Simulation summary

compound	symmetry	case	theory	result
Hf-Mn-Pt compound HfMn3Pt12	P4/mmm	-	PBEsol+DMFT	max. long-lived d moment (PM state) 4.029 μ_B; maximum short-time (τ = 0) d-shell moment 4.125 μ_B
Y2NbFeSi2	P-4m2	Ru substituting for Fe, 1 in 4	PBEsol+DMFT	max. long-lived d moment (PM state) 1.496 μ_B; maximum short-time (τ = 0) d-shell moment 2.228 μ_B
Pd-Ni-Zn compound Pd2Ni2Zn3	R-3m	(100) facet, slab thickness = 10.0 Å	PBEsol+DMFT	max. long-lived d moment (PM state) 0.444 μ_B; maximum short-time (τ = 0) d-shell moment 0.966 μ_B; quasiparticle mass renormalisation 1.691
manganese iron germanide MnFeGe	P-62m	neutral vacant Mn site (VMn), simulation box of 27 atoms	PBEsol+DMFT	max. long-lived d moment (PM state) 3.034 μ_B; maximum short-time (τ = 0) d-shell moment 3.299 μ_B
Fe-Ni-Zn compound FeNiZn2	P4/mmm	-	PBEsol+DMFT	max. long-lived d moment (PM state) 2.023 μ_B; maximum short-time (τ = 0) d-shell moment 2.401 μ_B
lanthanum palladium gallium germanide LaPdGa2Ge	C2	-	PBEsol+DMFT	max. long-lived d moment (PM state) 0.012 μ_B; maximum short-time (τ = 0) d-shell moment 0.736 μ_B; quasiparticle mass renormalisation 1.006
ZrRhGa	P-62m	(10-10) surface, 6.2 Å film	PBEsol+DMFT	max. long-lived d moment (PM state) 0.048 μ_B; maximum short-time (τ = 0) d-shell moment 1.216 μ_B; quasiparticle mass renormalisation 1.020
scandium nickel boride Sc2Ni6B	Fm-3m	(111) facet, slab thickness = 4.3 Å	PBEsol+DMFT	max. long-lived d moment (PM state) 0.030 μ_B; maximum short-time (τ = 0) d-shell moment 0.994 μ_B; quasiparticle mass renormalisation 1.169